Calculated properties

bare GaN(10-10) surface, surface N atom (bonded to 3 Ga, and to In of the adsorbate; level with the adsorbate-free surface's top heavy atom) beside intact adsorbed InMe3, surface coverage 1.01 nm⁻² by PBEsol ΔSCF on r²SCAN+rVV10 geometries (remark: its lab check passed, but had no case like this; at best metastable, as a reacted form is lower) -> N 1s binding energy (referenced to the vacuum level of the adsorbate-free surface, calibrated to one measured line) 401.89 eV, nitrogen 1s core-electron binding energy shift (ΔCEBE) from the same level in the substrate -0.19 eV